DFT results

amorphous GeSe, reaction Ge-Ge + H2 → Ge-H + H-Ge of one molecule with one Ge-Ge bond, at one 2.5 Å bond picked for a low product, with the attacked Ge bonded to 3 Se and 1 Ge, and the leaving Ge to 4 Ge at angles of 82°, 107° and 112° to the bond by rev-vdW-DF2 on r2SCAN+rVV10 geometries (remark: not checked against measurements; a learned potential made the glass) => energy of the pre-reaction complex relative to the gas-phase molecule and the bare glass 0.39 eV
amorphous phase of Si₄O₅N₂, reaction Si-O + HBr → Si-Br + H-O of one molecule with one Si-O bond, scission of a representative 1.66 Å bond, with 3 O and 1 N around the attacked silicon and 2 Si subtending 93° at the leaving oxygen by r2SCAN+rVV10 (remark: not checked against measurements; a learned potential made the glass) => energy of the pre-reaction complex relative to the gas-phase molecule and the bare glass 1.36 eV
low-density amorphous form of SiO₂, reaction Si-O + H2 → Si-H + H-O of one molecule with one Si-O bond, for one 1.62 Å Si–O bond chosen for its low-energy transition state, attacked Si coordinated by 4 O, leaving O by 2 Si, Si–O–Si angle 129° by r2SCAN+rVV10 (remark: not checked against measurements; the glass is a bond-switching model) => energy of the pre-reaction complex relative to the gas-phase molecule and the bare glass -0.09 eV